DFT results

Task: estimate the PBEsol result for zinc substituting for copper (ZnCu) (site 1 of 3) in Pt3Cu5 in Cmmm (1 of 20 replaced).
Answer: substitution energy -0.78 eV

Q: What does PBEsol give for magnesium substituting for scandium (MgSc) in Sc4Rh7Ge6 in Im-3m (1 of 8 replaced)?
A: The substitution energy is 1.49 eV.